Simulation summary

At the r²SCAN level, a (3-1-24) slab of SrLa7Zr6N14 in R-3 shows an E_surf of 0.85 J m⁻².
According to r²SCAN, the (101) surface of In23NbSb8S48 in Pm has an E_surf of 0.19 J m⁻².
According to r²SCAN, the (311) surface of Sc2RuAl in Fm-3m has an E_surf of 1.65 J m⁻².
According to r²SCAN, a (100) slab of Ba5Sn4O13 in P4/mmm has an E_surf of 1.14 J m⁻².
According to r²SCAN, a (10-10) slab of SrLa7Al8O24 in Pm-3m has an E_surf of 1.59 J m⁻².
At the r²SCAN level, the (102) surface of Zn4PS2I in I-4 shows an E_surf of 0.47 J m⁻².
At the r²SCAN level, a (10-11) slab of Zr2WRe3 in R-3m shows an E_surf of 2.95 J m⁻².
At the r²SCAN+rVV10 level, a (11-20) slab of HgXe35 in P-6m2 shows an E_surf of 0.07 J m⁻².